DFT results

ordered InSe₀.₇₅S₀.₂₅ (P3m1), P3m1 configuration, 0% heteroatomic pairs / PBE+D3(BJ) / relative energy taking the P3m1 atomic ordering with 17% unlike-species pairs as zero: -0.299 meV/atom